Calculations on the reaction O-AlMe(OiPr)* + H2O → O-Al(OH)(OiPr)* + CH4 (co-reactant's ligand exchange; following O-H* + AlMe2(OiPr) → O-AlMe(OiPr)* + CH4; the grafted Al is bonded to one O and one OH of the surface) on hydroxylated α-Al2O3(0001), with 15.3 bridging OH per nm² (1.37 nm² cell) with RPBE//r²SCAN+rVV10 (remark: not checked against measurements) yield an adsorption energy before reaction (negative if bound) of -0.23 eV, a reaction energy from separated reactants to separated products of -1.45 eV, a reaction energy ΔE, separated reactants → adsorbed products (before desorption) of -1.37 eV and an energy of desorption of the gaseous product of -0.09 eV.

Calculations on the etch step (*Si)2(*SiH)SiF + H2O2(g) → (*Si)2SiF(OH) + *SiH(OH) (H2O2 breaking the Si-Si dimer bond) on Si(100)-(2×1), with one H on each dimer atom (1.18 nm² cell) with rev-vdW-DF2//r²SCAN+rVV10 (remark: not checked against measurements) yield an adsorption energy before reaction (negative if bound) of -0.28 eV and an energy change of reaction from isolated reactants to product, best site found of -5.24 eV.

Calculations on the etch step (*O)2Si(CH3)2 + HCl(g) → (*O)SiCl(CH3)2 + *OH (HCl breaking the Si-O back bond) on amorphous SiO2 functionalized with Si-CH3 at 4.1 groups per nm² (Si center, neighbors before reaction O (1.64 Å), O (1.65 Å), C (1.84 Å) and C (1.85 Å), scission of the 1.65 Å bond, 1.45 nm² cell) with HSE06-D3(BJ)//r²SCAN+rVV10 with a CCSD(T) cluster correction (remark: not checked against measurements; one patch of a glass that a learned potential made; one site of one small amorphous model) yield a reactant adsorption energy (negative if bound) of -0.29 eV.

With rev-vdW-DF2//r²SCAN+rVV10, we obtain for the reaction SiHCl3(g) → SiCl3* + H* (dissociative adsorption) at the two atoms of one dimer (bare Ge and bare Ge) on otherwise H-covered Si(001) with a (2×1) reconstruction (A = 2.36 nm² per surface cell) (remark: not checked against measurements) an adsorption energy before reaction (negative if bound) of -0.35 eV and an overall reaction energy, from the separated reactants to the product of -1.70 eV.

With HSE06-D3(BJ)//r²SCAN+rVV10, we obtain for the etch step H(g) → H (on its neighbour Ge), with the surface's Ge-Ge parted (the first reaction of H• near the Ge-Ge back bond of (*Ge)2(*GeCl)GeCl) on (2×1)-reconstructed Ge(100) carrying one Cl on every dimer atom (surface area of 1.28 nm² per cell) (remark: not checked against measurements) an adsorption energy before reaction (negative if bound) of -0.02 eV and a reaction energy ΔEr from the isolated reactants to the product of -0.98 eV.

With ωB97M-V//r²SCAN+rVV10, we obtain for the reaction N-H* + SiH2(NHtBu)2 → N-SiH2(NHtBu)* + tBuNH2 (first ligand exchange) on β-Si3N4(0001) with 6.0 surface NH2 and 6.0 surface NH species per square nanometre (A = 1.50 nm² per surface cell) (remark: not checked against measurements) an adsorption energy before reaction (negative if bound) of -0.74 eV, a reaction energy from separated reactants to separated products of -0.46 eV, a reaction energy ΔE, separated reactants → adsorbed products (before desorption) of -1.06 eV and an energy of desorption of the gaseous product of 0.60 eV.

Calculations on the reaction Ga(CH3)3(g) → Ga(CH3)2* + CH3* (dissociative adsorption; Ga(CH3)2 goes to the N atom and CH3 to the Ga atom) at two bonded surface atoms (bare Ga and bare N) on bare (10-10) face of GaN with +3.0% strain parallel to the surface (A = 1.40 nm² per surface cell) with ωB97M-V//r²SCAN+rVV10 (remark: not checked against measurements) yield an adsorption energy before reaction (negative if bound) of -1.65 eV and an overall reaction energy, from the separated reactants to the product of -2.53 eV.

With rev-vdW-DF2//r²SCAN+rVV10, we obtain for the reaction Si2H6(g) → Si2H5* + H* (dissociative adsorption) at the two atoms of one dimer (bare Ge and bare Ge) on clean (2×1)-reconstructed Si0.75Ge0.25(001) under −1.0% epitaxial strain, matched to Si (A = 2.36 nm² per surface cell) (remark: not checked against measurements; one random arrangement of the alloy) an adsorption energy before reaction (negative if bound) of -0.50 eV and an overall reaction energy, from the separated reactants to the product of -1.54 eV.